Computed values

reaction Co(tmeda)Cl2(g) + CH3OH(g) → Co(s) + CH3N(CH3)CHCHN(CH3)CH3(g) + HCHO(g) + H2(g) + 2 HCl(g), tmeda: tetramethylethylenediamine; ωB97M-V with measured sublimation enthalpies (remark: this method missed its lab check); reaction enthalpy ΔH at T = 298 K: 3.37 eV
reaction Ni(tmeda)Cl2(g) + 2/7 O2(g) → Ni(s) + 6/7 tmeda(g) + 2/7 HCN(g) + 4/7 CO(g) + 2 HCl(g), tmeda: tetramethylethylenediamine; ωB97M(2) with measured sublimation enthalpies (remark: the same calculation in ωB97M-V missed its lab check); reaction enthalpy ΔH at T = 298 K: 1.27 eV